DFT results

Task: estimate the PET-MAD-S 1.6 (machine-learned potential) result for LaTa2SiGeC (P4mm).
Answer: ΔE_mix vs. P4/mmm LaTa2Si2C and P4/mmm LaTa2Ge2C -3.965 meV atom⁻¹